Calculated properties

r2SCAN on HSE06 geometries gives a vacancy of O in rutile TiO2 [P42/mnm] (charge +1, spin 1/2, about Cs symmetry, nucleus: Ti with 6 O at 1.87 to 2.02 Å, 2.82 Å from the atom with the most spin) (remark: hardly checked against measurements for such a metal; the defect's images may have set the spin's place; much of the isotropic part may be the PAW potential's error; its structure isn't quite that of the measured centre; the orbital term is left out, and may be large; in a test radical the isotropic part was over 25% off the all-electron value) an isotropic hyperfine parameter a for ⁴⁷Ti of 1.83 MHz.